First-principles data

TiZrTaSe6 [P3m1] (-0.75% equibiaxial strain in (0001)) was studied in DFT-HSE06, where its computed VBM–CBM gap equals 0.0 eV.
1T-HfS2 [P-3m1] (+2.4% shear strain between [1-100] and [11-20]) was studied in r2SCAN+rVV10, where its elastic strain energy equals 2.522 meV/atom and its shear stress equals 1.509 GPa.
Ag2ZnSiO4 [I-42m] was studied in DFT-PBEsol, where its formation enthalpy equals -1.4 eV/atom.
Within r2SCAN+D3(BJ), Sr3Sc2O5S [P4/mmm] (+2.25% equibiaxial strain in (001)) is found to have a wavenumber of the lowest-lying optical phonon at the Brillouin zone centre (negative if imaginary) of -34.71 1/cm, an ε_∞ (isotropic average) of 4.219, an isotropically averaged refractive index n(λ → ∞) of 2.054 and a birefringence (n_e − n_o) of -0.010.
CuAu-ordered AlGaN2 [P-4m2] was studied in DFT-PBEsol (remark: doubtful: two programs disagree under PBEsol), where its lattice thermal conductivity in the c direction at room temperature equals 110.4 W m⁻¹ K⁻¹.
Within DFT-HSE06, orthorhombic iron disulfide (P = 2 GPa) is found to have a computed VBM–CBM gap of 2.2 eV.
Within DFT-PBEsol, WRh3 [P63/mmc] is found to have a formation enthalpy of -0.3 eV/atom.
Zr2Sn [P4/nmm] was studied in DFT (LDA), where its computed VBM–CBM gap equals 0.0 eV.
Within DFT-PBEsol, SrOs2O6 [P-31m] (+0.5% equibiaxial strain in (0001)) (remark: without LO-TO splitting) is found to have a highest Γ-point phonon frequency of 657 1/cm.
Within MGGAC, LaPtGe3 [I4mm] (-1.5% uniaxial strain along [001]) is found to have a near-Fermi-level density of states (DOS, window half-width ≈ 0.2 eV) of 0.255 states/eV per atom.
InYO2 [P63/mmc] (on the lattice of InBiO2) was studied in DFT-r2SCAN, where its wavenumber of the lowest-lying optical phonon at the Brillouin zone centre (negative if imaginary) equals 47.94 1/cm.
HfPbGe2O8 [C2/m] was studied in DFT-PBEsol (remark: doubtful), where its static dielectric constant κ equals 20.
NaAlP2S6 [C2] was studied in r2SCAN+D3(BJ), where its volume per atom equals 21 Å3/atom.
Within PET-MAD-S 1.6+D3(BJ) (machine-learned potential), In3GaAl2Sb6 [P3m1] is found to have a C44 of 18.99 GPa, a Poisson's ratio from the Hill-averaged bulk and shear moduli of 0.287, a Vickers hardness (empirical model) of 3.595 GPa, a longitudinal acoustic velocity (polycrystalline average) of 3.895 km s⁻¹, an aggregate shear-wave velocity V_S of 2.128 km s⁻¹ and an elastic-constant Debye temperature T_D of 223.6 K.
Within PET-OMAD-S (machine-learned potential), Zr3Ga [P63/mmc] is found to have a formation enthalpy of -0.3 eV/atom.
half-Heusler TiPtGe (uniaxial strain ∥ [111]: +2%) was studied in PBEsol+DMFT, where its computed VBM–CBM gap equals 0.8 eV.
Within PET-OMat-S+D3(BJ) (machine-learned potential), In3Ga3S3TeSe2 [P31m] is found to have an incompressibility of 28 GPa.
Hg3MgS4 [P-43m] was studied in rSCAN, where its hole effective mass (harmonic mean over directions) equals 0.263 m_0.
Within PET-MAD-S 1.6 (machine-learned potential), cesium hexafluoroiodate(V) (CsIF6) [R-3] (+1% equibiaxial strain in (10-10)) is found to have an elastic strain energy of 0.374 meV/atom and a mean in-plane normal stress in the tension-positive convention of 0.310 GPa.
Within PET-OMat-S (machine-learned potential), In2BP2Sb [P3m1] (remark: doubtful: the cell is unstable against strain in DFT) is found to have an incompressibility of 51 GPa.
SrCu2Al [C2/m] was studied in DFT-r2SCAN, where its lattice parameter a equals 7.430 Å, its cell length b equals 4.288 Å, its c equals 5.858 Å, its mass per unit volume equals 4.754 g/cc, its mean nearest-neighbour distance equals 2.612 Å and its average bond length from Sr to its 14 closest atoms equals 3.437 Å.
Within DFT-HSE06, Ca2HgNBi [P4/mmm] is found to have a near-Fermi-level density of states (DOS, window half-width ≈ 0.2 eV) of 0.205 states/eV per atom, an arithmetic mean of the Voigt and Reuss shear moduli of 32.49 GPa, a VRH Young's modulus of 83.05 GPa, a C11 of 109.9 GPa, a C12 of 25.30 GPa and a C13 of 48.54 GPa.
Within r2SCAN+D3(BJ), GaSnSe3 [P-31m] (-0.75% equibiaxial strain in (0001)) is found to have a volume per atom of 26 Å3/atom.
Within DFT-HSE06, Hf3CN2 [I4/mmm] (remark: doubtful: it includes the strain energy of another functional's geometry) is found to have a formation enthalpy of -1.6 eV/atom.
Within HISS, GeC [Ama2] is found to have a volume per atom of 16 Å3/atom.
AuAg4 [Immm] was studied in r2SCAN+SOC, where its near-Fermi-level density of states (DOS, window half-width ≈ 0.2 eV) equals 0.237 states/eV per atom.
Hf2Nb2CN2 [Imm2] was studied in DFT (LDA), where its near-Fermi-level density of states (DOS, window half-width ≈ 0.2 eV) equals 0.391 states/eV per atom.
Within DFT (LDA), KAgSbCl6 [C2] (lattice fixed to that of KAgBiCl6) (remark: doubtful: the average over energy may be far from the value at the Fermi level itself, and can even change the other way) is found to have a near-Fermi-level density of states (DOS, window half-width ≈ 0.2 eV) of 0.758 states/eV per atom.
La3CoSn [Pm-3m] (-0.8% equibiaxial strain in (111)) was studied in DFT-PBEsol (remark: without LO-TO splitting), where its highest Γ-point phonon frequency equals 139 1/cm.
AlCo3Pt2 [P2/m] was studied in DFT-PBEsol, where its near-Fermi-level density of states (DOS, window half-width ≈ 0.2 eV) equals 1.257 states/eV per atom, its degree of spin polarisation around E_F equals -54.43 %, its arithmetic mean of the Voigt and Reuss shear moduli equals 97.08 GPa, its VRH Young's modulus equals 253.2 GPa, its largest local magnetic moment (spin contribution) equals 1.325 Bohr magnetons and its Poisson's ratio from the Hill-averaged bulk and shear moduli equals 0.304.
Within r2SCAN+rVV10, ZrTiSe2Te2 [P3m1] (remark: without LO-TO splitting) is found to have a highest Γ-point phonon frequency of 283 1/cm.
Within mBJ, ZrRhBi [F-43m] is found to have a hole effective mass (harmonic mean over directions) of 0.360 m_0.